{"compound": "barium nickel phosphide (BaNi₃P₂)", "space_group": "C2/m", "method": "SevenNet-0 (machine-learned potential)", "remark": "without LO-TO splitting", "highest optical phonon frequency at Γ [cm⁻¹]": 378}
{"compound": "Pt₉AuCu₂ intermetallic", "space_group": "P4/mmm", "system": "Va_Au (q = 0), 48-atom cell", "method": "GGA-PBEsol", "mean density of states in a window of roughly ±0.4 eV centred on E_F [states/eV per atom]": 0.914}
{"compound": "La2Sb", "space_group": "P4/nmm", "system": "(101) surface, 16.4 Å film", "method": "GGA-PBEsol", "mean density of states in a window of roughly ±0.2 eV centred on E_F [states/eV per atom]": 1.351}
{"compound": "Cd2GeAs4", "space_group": "Pnma", "system": "Ag substituting for Cd, 1 in 8", "method": "HSE", "calculated maximum gap around the Fermi energy [eV]": 0.425, "calculated occupied-unoccupied gap [eV]": 0.000}
{"compound": "Zr₂CoGa intermetallic", "space_group": "P2₁/m", "system": "(110)-oriented surface, 9.1 Å film", "method": "GGA-PBEsol", "surface energy per unit area [J/m2]": 2.17}
{"compound": "PbFCl-type NdSF", "system": "(001)-oriented surface, 6.8 Å film", "method": "HSE", "largest local magnetic moment (spin contribution) [μ_B]": 2.841}
{"compound": "Magnéli phase Ti₆O₁₁", "method": "r²SCAN", "mean density of states in a window of roughly ±0.4 eV centred on E_F [states/eV per atom]": 0.425, "spin polarization P close to the Fermi level [%]": 52.87, "largest local magnetic moment (spin contribution) [μ_B]": 0.388}
{"compound": "RhBi4", "space_group": "P4/nbm", "system": "(110) surface, 13.3 Å film", "method": "HSE", "remark": "doubtful", "mean density of states in a window of roughly ±0.2 eV centred on E_F [states/eV per atom]": 0.394}
{"compound": "MgZnTe2", "space_group": "Pna21", "system": "(010) surface, 8.9 Å film", "method": "DFT-LDA", "remark": "doubtful: it includes the strain energy of another functional's geometry", "surface energy per unit area [J/m2]": 0.35}
{"compound": "ordered CdS₀.₂₅Te₀.₇₅", "space_group": "Pmm2", "system": "Sb_Te (site 2 of 2), 1 in 12", "method": "HSE", "calculated maximum gap around the Fermi energy [eV]": 1.074, "calculated occupied-unoccupied gap [eV]": 0.000}
{"compound": "Ga₂Se₃S₂", "space_group": "Cm", "method": "r²SCAN", "calculated bandgap [eV]": 2.18}
{"compound": "In2AlSb3", "space_group": "Cm", "system": "(010) surface, 5.8 Å film", "method": "GGA-PBEsol", "mean distance to the closest neighbouring atom [Å]": 2.925, "slab thickness between the outermost nuclei [Å]": 3.584, "separation of the closest pair of atoms [Å]": 2.827}
{"compound": "zirconium molybdenum germanide (Zr₂MoGe₂)", "space_group": "P4/mbm", "method": "GGA-PBEsol", "lowest optical-branch frequency at the BZ center (negative for an imaginary mode) [cm⁻¹]": 77.13}
{"compound": "vanadium aluminum chloride (VAl₂Cl₈)", "space_group": "C2/c", "system": "Cl_V (q = 0), 44-atom cell", "method": "r²SCAN", "total magnetic moment per cell [μ_B]": 8, "largest local magnetic moment (spin contribution) [μ_B]": 2.423}
{"compound": "HfCuNS", "space_group": "R3̄m", "system": "As_S, 1 in 8", "method": "r²SCAN", "substitutional energy [eV]": 1.81}
{"compound": "beryllium zinc telluride (BeZnTe₂)", "space_group": "Pmn2₁", "system": "Se_Te (next to 1 Be and 3 Zn), 1 in 16", "method": "HSE", "calculated maximum gap around the Fermi energy [eV]": 2.690, "calculated occupied-unoccupied gap [eV]": 2.690}
{"compound": "SrMg2CrN4", "space_group": "Pmn21", "system": "S substituting for N (site 1 of 3), 1 in 16", "method": "PBEsol+DMFT", "largest lasting magnetic moment of any d shell in the paramagnetic regime [μ_B]": 0.934, "largest instantaneous d-shell magnetic moment [μ_B]": 1.873}
{"compound": "brannerite-type Ti₂UO₆", "system": "(110)-oriented surface, 13.7 Å film", "method": "GGA-PBEsol", "remark": "doubtful", "vacuum work function [eV]": 3.98}
{"compound": "RuCs₂Cl₂Br₄", "space_group": "I4/mmm", "system": "Cl_Br (q = 0), 36-atom cell, from the pure elements", "method": "DFT-LDA", "remark": "doubtful: it includes the strain energy of another functional's geometry", "energy of formation [eV]": -0.17}
{"compound": "Co₂AgAl intermetallic", "space_group": "P3m1", "system": "(112̄0)-oriented surface, 6.7 Å film", "method": "GGA-PBEsol", "vacuum work function [eV]": 4.40}
{"compound": "zirconium titanium chromium nitride (Zr₂Ti₂Cr₃N₇)", "space_group": "R3m", "method": "DFT-LDA", "mean density of states in a window of roughly ±0.4 eV centred on E_F [states/eV per atom]": 0.537, "spin polarization P close to the Fermi level [%]": 21.14, "largest local magnetic moment (spin contribution) [μ_B]": 1.898}
{"compound": "hafnium sulfide (HfS₃)", "space_group": "P2₁/m", "method": "PET-MAD-S 1.6+D3(BJ) (machine-learned potential)", "atomic volume [Å³/atom]": 20.3}
{"compound": "PdCuZn₂ intermetallic", "space_group": "P4/mmm", "system": "Ag_Pd, 1 in 8", "method": "GGA-PBEsol", "substitutional energy [eV]": 1.20}
{"compound": "magnesium titanium nitride (MgTiN₂)", "space_group": "R3̄m", "system": "(101̄0)-oriented surface, 3.5 Å film", "method": "N12-SX", "calculated E_g^dir [eV]": 1.820}